Mg4SSe2Te (R3m) by optB88-vdW (remark: doubtful: it includes the strain energy of another functional's geometry) => enthalpy of formation -1.30 eV/atom
Cd3Zn2S5 (I-4m2) by BLYP (remark: doubtful: it includes the strain energy of another functional's geometry) => enthalpy of formation -0.72 eV/atom